Computed values

C5N4 [R3c], at 2 GPa; HSE06+D3; calculated smallest direct gap 7.235 eV